Compound  Symmetry  Functional  Hyperbolic window width [eV]  Interband ε<sub>2</sub> averaged over 800–2500 nm
CLa<sub>6</sub>O<sub>5</sub>  C2/m, No. 12  r2SCAN meta-GGA  0.00  3.0
AuZn11In  C2/m  r2SCAN meta-GGA  0.00  90
Al<sub>2</sub>Cu<sub>8</sub>Si  C2/m, No. 12  r2SCAN meta-GGA  0.00  30
LaPd<sub>2</sub>Zn<sub>9</sub>  I4<sub>1</sub>/amd, No. 141  r2SCAN meta-GGA  0.00  55
BaLaMg<sub>10</sub>  Pmmm, No. 47  r2SCAN meta-GGA  0.00  41
Ge<sub>2</sub>RhY  R-3m, No. 166  r2SCAN meta-GGA  0.00  26
HfMg<sub>4</sub>  I4/mmm, No. 139  r2SCAN meta-GGA  0.00  47
Mg<sub>2</sub>RhSc  Cmcm, No. 63  r2SCAN meta-GGA  0.00  35
Ga<sub>2</sub>Sc  Cmmm, No. 65  r2SCAN meta-GGA  0.00  41
Ni<sub>6</sub>TiZn  P4/mmm, No. 123  r2SCAN meta-GGA  0.00  48
Au<sub>2</sub>GdZn<sub>3</sub>  P6/mmm, No. 191  r2SCAN meta-GGA  0.00  42
CuIn<sub>3</sub>Mg<sub>3</sub>Pd<sub>2</sub>  P-62m, No. 189  r2SCAN meta-GGA  0.00  50
ordered AuSn<sub>0.5</sub>Ge<sub>0.5</sub>  R-3m, No. 166  r2SCAN meta-GGA  0.00  22
AuGa<sub>8</sub>  I4/mmm, No. 139  r2SCAN meta-GGA  0.00  98
BiCdSb  P1, No. 1  r2SCAN+rVV10  0.00  71
CaGa<sub>2</sub>Pt<sub>2</sub>  P4/nmm, No. 129  r2SCAN meta-GGA  0.00  50